DFT results

With DFT-r2SCAN, we obtain for Cu₃Ga₃Pd (#176) an ε″ (interband, 0.5 eV) of 87, an ε″ (interband, 0.75 eV) of 42, an ε″ (interband, 1 eV) of 24, an ε″ (interband, 1.25 eV) of 18, an ε″ (interband, 1.5 eV) of 16 and an ε″ (interband, 2 eV) of 18.

With DFT-r2SCAN, we obtain for C₃NbZr₂ (#62) an ε″ (interband, 0.5 eV) of 41, an ε″ (interband, 0.75 eV) of 13, an ε″ (interband, 1 eV) of 8.1, an ε″ (interband, 1.25 eV) of 6.5, an ε″ (interband, 1.5 eV) of 6.2 and an ε″ (interband, 2 eV) of 8.7.

With DFT-r2SCAN, we obtain for Ga₁₂Mg₅Ni₂ (#65) an ε″ (interband, 0.5 eV) of 108, an ε″ (interband, 0.75 eV) of 71, an ε″ (interband, 1 eV) of 67, an ε″ (interband, 1.25 eV) of 55, an ε″ (interband, 1.5 eV) of 49 and an ε″ (interband, 2 eV) of 39.

With DFT-r2SCAN, we obtain for As₂C₂HfV₃ (#156) an ε″ (interband, 0.5 eV) of 46, an ε″ (interband, 0.75 eV) of 48, an ε″ (interband, 1 eV) of 43, an ε″ (interband, 1.25 eV) of 39, an ε″ (interband, 1.5 eV) of 32 and an ε″ (interband, 2 eV) of 18.

With DFT-r2SCAN, we obtain for CuGaY₂ (#123) an ε″ (interband, 3 eV) of 13 and an ε″ (interband, 5 eV) of 7.5.

With DFT-r2SCAN, we obtain for C₄Ca₃Ru (#12) an ε″ (interband, 0.5 eV) of 0.11, an ε″ (interband, 0.75 eV) of 5.9, an ε″ (interband, 1 eV) of 18, an ε″ (interband, 1.25 eV) of 13, an ε″ (interband, 1.5 eV) of 15 and an ε″ (interband, 2 eV) of 10.

Calculations on Ba₂Cu₂Sr (#127) with DFT-r2SCAN yield an ε″ (interband, 0.5 eV) of 59, an ε″ (interband, 0.75 eV) of 47, an ε″ (interband, 1 eV) of 34, an ε″ (interband, 1.25 eV) of 23, an ε″ (interband, 1.5 eV) of 16 and an ε″ (interband, 2 eV) of 8.8.

With DFT-r2SCAN, we obtain for Ag₂AuBa (#160) an ε″ (interband, 0.5 eV) of 24, an ε″ (interband, 0.75 eV) of 40, an ε″ (interband, 1 eV) of 36, an ε″ (interband, 1.25 eV) of 26, an ε″ (interband, 1.5 eV) of 19 and an ε″ (interband, 2 eV) of 8.8.